DFT results

Q: What does DFT (r2SCAN) give for tetragonal Y₄Fe₃CoB₄ in #111 (element: H)?
A: The average binding energy of interstitial H is 1.01 eV, the ΔV/V0 on H insertion is -1.7 %, the number of H atoms inserted per formula unit is 2 and the decomposition energy after filling with hydrogen (negative if stable) is 64 meV atom⁻¹.